{"compound": "IrCl(CO)3 on NH-precovered Ir(111) (5.8 NH/nm²)", "system": "1.03 nm² cell", "method": "rev-vdW-DF2", "remark": "this method missed its lab check on clean surfaces; a bond is so stretched that an adsorbate may be little more than its pieces; the layer rearranges into a higher form than its reference, and a lower one may exist; it may split as it lands", "coverage-induced change in adsorption energy from the clean surface (positive if weaker) [eV]": 0.50}
{"compound": "Rh(cyclo[CCHCHCHCH]) adsorbed on Al/Rh-terminated RhAl(110) precovered with 3.0 Cl per nm²", "system": "1.01 nm² cell", "method": "r2SCAN+rVV10//rev-vdW-DF2", "remark": "the same calculation in rev-vdW-DF2 missed its lab check on clean surfaces; it binds differently on the clean surface", "coverage-induced change in adsorption energy from the clean surface (positive if weaker) [eV]": -0.24}
{"compound": "H2O on Ru(0001) + 1.9 chd/nm² precoverage", "system": "1.59 nm² cell, chd: 1,3-cyclohexadiene", "method": "r2SCAN+rVV10//rev-vdW-DF2", "remark": "the same calculation in rev-vdW-DF2 missed its lab check on clean surfaces; the clean surface's cell may differ in width", "coverage-induced change in adsorption energy from the clean surface (positive if weaker) [eV]": 0.10}
{"compound": "RhCl(CO) adsorbed on Rh(211) already carrying 15.0 O adatoms per square nanometre", "system": "1.07 nm² cell", "method": "rev-vdW-DF2", "remark": "this method missed its lab check on clean surfaces; the surface itself rearranges; the layer rearranges into a higher form than its reference, and a lower one may exist; the search may have missed a lower arrangement of the layer; it binds differently on the clean surface", "coverage-induced change in adsorption energy from the clean surface (positive if weaker) [eV]": 1.71}
{"compound": "SiH3Cl adsorbed on the Si-terminated Mo3Si(110) surface precovered with 8.9 Si atoms/nm²", "system": "1.35 nm² cell", "method": "rev-vdW-DF2", "remark": "this method missed its lab check on clean surfaces; it binds differently on the clean surface", "coverage-induced change in adsorption energy from the clean surface (positive if weaker) [eV]": 1.17}
{"compound": "Al(C2H5)3 adsorbed on Al-terminated γ-TiAl(110) precovered with 3.7 N(CH3)2 per nm²", "system": "1.37 nm² cell", "method": "optB88-vdW//rev-vdW-DF2", "remark": "the same calculation in rev-vdW-DF2 missed its lab check on clean surfaces; it may split as it lands; an adsorbed state may be short-lived; it binds differently on the clean surface", "coverage-induced change in adsorption energy from the clean surface (positive if weaker) [eV]": 0.27}
{"compound": "SiH3SiH2 adsorbed on Si-terminated CoSi2(111) precovered with 1.3 iPr-amd per nm²", "system": "1.49 nm² cell, iPr-amd: N,N'-diisopropylacetamidinate", "method": "optB88-vdW//rev-vdW-DF2", "remark": "the same calculation in rev-vdW-DF2 missed its lab check on clean surfaces; a bond is so stretched that an adsorbate may be little more than its pieces; the clean surface was searched harder than the layer; the clean surface's cell may differ in width", "coverage-induced change in adsorption energy from the clean surface (positive if weaker) [eV]": 0.34}
{"compound": "Al(CH3)2Cl adsorbed on Al-terminated Al3Ta(110) precovered with 5.7 I per nm²", "system": "1.4 nm² cell", "method": "rev-vdW-DF2", "remark": "this method missed its lab check on clean surfaces; it binds differently on the clean surface", "coverage-induced change in adsorption energy from the clean surface (positive if weaker) [eV]": 0.50}
{"compound": "adsorbed Ni(CO)4 on the Ni-terminated δ-phase Ni2Si(100) slab (lattice parameters b < a < c) with a preadsorbed CO coverage of 3.8 nm⁻²", "system": "1.05 nm² cell", "method": "r2SCAN+rVV10//rev-vdW-DF2", "remark": "the same calculation in rev-vdW-DF2 missed its lab check on clean surfaces; the layer rearranges into a higher form than its reference, and a lower one may exist; it may split as it lands; an adsorbed state may be short-lived", "coverage-induced change in adsorption energy from the clean surface (positive if weaker) [eV]": 0.36}
{"compound": "SiH3SiH2 on the Si-terminated (10-12) surface of TaSi2 precovered with 9.2 Cl/nm²", "system": "1.53 nm² cell", "method": "r2SCAN+rVV10//rev-vdW-DF2", "remark": "the same calculation in rev-vdW-DF2 missed its lab check on clean surfaces; the surface itself rearranges; the layer rearranges into a higher form than its reference, and a lower one may exist; the layer has a lower arrangement that the search missed; may include a further rebuilding of the surface; the layer is metastable; the clean surface was searched harder than the layer", "coverage-induced change in adsorption energy from the clean surface (positive if weaker) [eV]": 2.19}
{"compound": "AlH(CH3) on the Al-terminated (110) surface of Al3Ti precovered with 15.0 F/nm²", "system": "1.4 nm² cell", "method": "optB88-vdW//rev-vdW-DF2", "remark": "the same calculation in rev-vdW-DF2 missed its lab check on clean surfaces; the surface itself rearranges; the layer has a lower arrangement that the search missed; may include a further rebuilding of the surface; it binds differently on the clean surface", "coverage-induced change in adsorption energy from the clean surface (positive if weaker) [eV]": -0.21}
{"compound": "SiH3SiHSiH3 adsorbed on Si-terminated MnP-structured RhSi(011) (b < a < c) precovered with 12.6 Si nm⁻²", "system": "1.58 nm² cell", "method": "optB88-vdW//rev-vdW-DF2", "remark": "the same calculation in rev-vdW-DF2 missed its lab check on clean surfaces; an adsorbate has partly split; the search may have missed a lower arrangement of the layer; the clean surface was searched harder than the layer", "coverage-induced change in adsorption energy from the clean surface (positive if weaker) [eV]": 0.62}